Cs2KYCl6 (cesium potassium yttrium chloride) (#14)
functional: r2SCAN+rVV10
energy spacing of the two uppermost valence bands: 0.00 eV

LuPdAs (P-62m)
functional: r²SCAN
real permittivity ε′ at 633 nm: 10
imaginary part of the dielectric function at 633 nm: 19

Sc8CSe4S3 (#166)
functional: r²SCAN
rigidity modulus: 67.0 GPa
tensile modulus: 164 GPa
lateral contraction ratio ν: 0.22
crystallographic density Dx: 4.42 g cm⁻³
hydrostatic bulk modulus: 99.5 GPa
universal anisotropy index A^U: 0.29

CsEuFeO3 (cesium europium iron oxide) (#63)
functional: r2SCAN+U
average net Bader charge per Cs atom: 0.83 e
average net Bader charge per Eu atom: 1.73 e
average net Bader charge per Fe atom: 1.50 e
average net Bader charge per O atom: -1.36 e